MgZn2O3 in Pmm2, Y substituting for Mg, 1 in 8 by DFT (PBEsol) → ΔE_sub -0.92 eV
Mo3S4SeTe in Cm, monoclinic, sheet, 1 layer thick by HSEsol (remark: doubtful) → ionisation energy 5.77 eV
Pb3Se2Te(010) surface in P2_1/m, monoclinic, film thickness 6.6 Å by DFT (PBE) (remark: doubtful: it includes the strain energy of another functional's geometry) → surface energy per unit area 0.47 J m⁻²
Ga3P2Sb in P3m1, neutral Cu interstitial, 24-atom cell by DFT (PBEsol) (remark: doubtful) → D(E) averaged from about 0.4 eV below to about 0.4 eV above EF 0.164 states/eV per atom